Computed values

Compound	Symmetry	System	Theory	Remark	E_form [eV]
CsPbF3	R3c	neutral Pb vacancy, 30-atom cell, from the pure elements	HSE06	doubtful: it includes the strain energy of another functional's geometry	4.02
RhTeBr	-	neutral Rh vacancy in a sheet, 36-atom cell, from the pure elements	HSE06	doubtful: it includes the strain energy of another functional's geometry	2.82